formula	space group	method	result
Mg4Mo3O12	Pnma	r2SCAN+U	compression modulus 99 GPa
Sc<sub>2</sub>Ge<sub>3</sub>Br<sub>12</sub>	#162	HSE06 hybrid DFT	calculated E<sub>g</sub>^dir 3.22 eV; bandgap calculated with spin–orbit coupling (SOC) 3.12 eV